DFT results

| Formula | Symmetry | Case | Theory | Remark | Result |
|---|---|---|---|---|---|
| Ge3Si3N8 | R3 | -1.6% biaxial strain in the (0001) plane | DFT-LDA | - | electron effective mass 0.43 m_e |
| Au3 Co3 Sn2 | R-3m | - | DFT (r2SCAN) | - | magnetic moment 0.59 μB/atom |
| Ir1 Pt3 Si4 | Pm | - | DFT (PBE) | - | density 12.24 g/cm³; mean distance to the nearest neighbour 2.425 Å; lattice constant a 5.547 Å; lattice constant b 3.615 Å; lattice constant c 6.020 Å; β of the conventional cell 90.36 ° |
| Ce1 Ni4 Pb1 | Cmmm | - | optB86b-vdW | doubtful: it includes the strain energy of another functional's geometry | formation energy -0.20 eV/atom |